First-principles data

compound & symmetry & functional & isotropic shear modulus [GPa] & isotropic Young's modulus [GPa] & isotropic Poisson's ratio & elastic constant C11 [GPa] & elastic constant C12 [GPa] & elastic constant C13 [GPa] \\
\hline
rock-salt LaTe & Fm-3m & HSE06+D3 & 25.6 & 68.3 & 0.335 & 187 & 10.1 & 10.1 \\